We ran r2SCAN meta-GGA on AuPd2CuSn2 in #156 and found that its lattice parameter a is 4.530 angstrom, its unit-cell edge length c is 5.746 angstrom, its theoretical density is 11.56 g/cc, its ⟨d_NN⟩ is 2.722 angstrom and its maximum first-shell Cu–neighbour separation r_max is 3.409 angstrom.

As measured, LuVO4 (zircon-type, I41/amd) has a density of 6.266 g/cm³ (single crystal, 296 K, X-ray density, single-crystal X-ray diffraction). When scheelite-type LuVO4 is calculated with r2SCAN meta-GGA, the lattice parameter a is 4.983 angstrom, the unit-cell edge length c is 11.01 angstrom, the theoretical density is 7.046 g/cc, the ⟨d_NN⟩ is 1.825 angstrom, the min. O–1NN distance is 1.729 angstrom and the maximum first-shell O–neighbour separation r_max is 1.729 angstrom.

When Pd7Sn3 in #12 (ε_biax = +1% in the (001) plane) is calculated with r2SCAN meta-GGA, the lattice parameter a is 14.56 angstrom, the b lattice parameter is 4.184 angstrom, the unit-cell edge length c is 5.664 angstrom, the theoretical density is 10.99 g/cc, the ⟨d_NN⟩ is 2.705 angstrom and the min. Sn–1NN distance is 2.684 angstrom.

We ran r2SCAN meta-GGA on ordered Cs0.5Na0.5CdSb in #164 (uniaxial strain ε = +3% along [1-100]) and found that its lattice parameter a is 4.981 angstrom, its unit-cell edge length c is 9.430 angstrom, its theoretical density is 5.213 g/cc, its ⟨d_NN⟩ is 3.117 angstrom, its min. Cd–1NN distance is 2.897 angstrom and its maximum first-shell Cd–neighbour separation r_max is 3.323 angstrom.

When CuPS3 in #12 (57% unlike-species pairs, C2/m ordering) is calculated with DFT (PBEsol), the lattice parameter a is 10.39 angstrom, the b lattice parameter is 6.355 angstrom, the unit-cell edge length c is 7.618 angstrom, the theoretical density is 3.113 g/cc and the ⟨d_NN⟩ is 2.102 angstrom.

When WTi3O8 in #71 (ε_biax = +2.4% in the (001) plane) is calculated with r2SCAN meta-GGA, the lattice parameter a is 6.091 angstrom, the b lattice parameter is 6.694 angstrom, the unit-cell edge length c is 6.548 angstrom, the theoretical density is 5.665 g/cc, the ⟨d_NN⟩ is 1.981 angstrom and the min. W–1NN distance is 2.003 angstrom.

We ran r2SCAN meta-GGA on Pd6AuCu in #123 (uniaxial strain ε = -2.4% along [001]) and found that its lattice parameter a is 3.947 angstrom, its unit-cell edge length c is 7.595 angstrom, its theoretical density is 12.62 g/cc, its ⟨d_NN⟩ is 2.709 angstrom, its min. Cu–1NN distance is 2.682 angstrom and its maximum first-shell Cu–neighbour separation r_max is 2.791 angstrom.

We ran HSE06 hybrid DFT on CsTaAs2O8 in #12 (ε_biax = +1% in the (010) plane) and found that its lattice parameter a is 9.058 angstrom, its b lattice parameter is 5.443 angstrom, its unit-cell edge length c is 9.232 angstrom, its theoretical density is 4.325 g/cc, its ⟨d_NN⟩ is 1.827 angstrom and its min. As–1NN distance is 1.632 angstrom.

We ran r2SCAN meta-GGA on Nb6Pt7 in #166 and found that its lattice parameter a is 5.219 angstrom, its unit-cell edge length c is 27.54 angstrom, its theoretical density is 14.75 g/cc and its ⟨d_NN⟩ is 2.680 angstrom.

We ran r2SCAN meta-GGA on NbPt5Cu2 in #139 and found that its lattice parameter a is 3.988 angstrom, its unit-cell edge length c is 14.67 angstrom, its theoretical density is 17.02 g/cc and its ⟨d_NN⟩ is 2.664 angstrom.

When TiPtSe2Te2 in P3m1 (-1.5% uniaxial strain along [1-100]) is calculated with r²SCAN+D3(BJ), the lattice parameter a is 3.741 angstrom, the unit-cell edge length c is 12.03 angstrom, the theoretical density is 7.402 g/cc, the ⟨d_NN⟩ is 2.597 angstrom, the min. Ti–1NN distance is 2.548 angstrom and the maximum first-shell Ti–neighbour separation r_max is 2.804 angstrom.

We ran r2SCAN meta-GGA on Mg2PdO3 in #71 and found that its lattice parameter a is 3.035 angstrom, its b lattice parameter is 4.297 angstrom, its unit-cell edge length c is 9.250 angstrom, its theoretical density is 5.589 g/cc, its ⟨d_NN⟩ is 2.087 angstrom and its min. O–1NN distance is 2.056 angstrom.